LDA on rescaled PBEsol geometries gives the (12 5 5) facet of W (space group Im-3m) (unreconstructed, vicinal to (211)) (remark: not checked against measurements) an E_surf of 4.0 J/m².
r2SCAN on r2SCAN+rVV10 geometries predicts that a free-standing (010) slab of polar orthorhombic (Pca21) Hf0.5Zr0.5O2 with 4 cation layers (polar axis c, Hf and Zr in alternate planes, with 2 H2O taken up on each face per 27 Å² cell) (remark: the same calculation in r2SCAN+rVV10 missed its lab check) has an E_surf (mean of both faces, relative to the crystal and free H2O at 0 K) of -0.2 J/m².
PBEsol on r2SCAN+rVV10 geometries predicts that a free-standing rutile (P42/mnm) SnO2(110) slab with 4 cation layers (2×1 cell, with 1 × (O replaced by 2 F) on each face per 43 Å² cell) (remark: not checked against measurements) has an E_surf (mean of both faces, relative to the crystal and free HF and H2O at 0 K) of 0.5 J/m², a relative energy with respect to bulk rutile (P42/mnm) and isolated HF and H2O molecules at 0 K of 154.9 meV per cation, an E(products) − E(reactants) per O replaced by 2 F when the clean slab reacts with HF and liberates H2O of -1.810 eV and a magnitude of the vacuum potential step across the slab of 0.00 eV.
PBEsol on r2SCAN+rVV10 geometries gives an unsupported slab model of β-Ga2O3(010) built from 7 cation layers of the C2/m crystal (indexed on a 12.2 × 3.0 × 5.8 Å cell, bare) (remark: not checked against measurements) an E_surf (mean of both faces) of 1.4 J/m², an energy above bulk β (C2/m) of 422.2 meV per cation and a magnitude of the vacuum potential step across the slab of 0.00 eV.
r2SCAN+rVV10 on rescaled PBEsol geometries predicts that the (7 11 9) facet of TiN (space group Fm-3m) (unreconstructed, vicinal to N-ended (111), lowest-energy edge termination in PBEsol at midway chemical potentials, whose least coordinated atom is N with 3 neighbours, with 1 fewer N atom per period than the crystal and its terraces would have) (remark: not checked against measurements; a single point with large forces left, so relaxing it would change the energy) has an E_surf (chemical potentials midway between the pure elements' limits) of 3.2 J/m².